DFT results

atomic H on Ni–Si-terminated NiSi(111) in the presence of 5.2 adsorbed CH3 per nm² (slab area 1.16 × 10⁻¹⁴ cm² per cell) was studied in rev-vdW-DF2, where its shortest bond from adsorbate H to surface Ni equals 1.63 Å and its shortest bond from adsorbate H to surface Si equals 1.69 Å.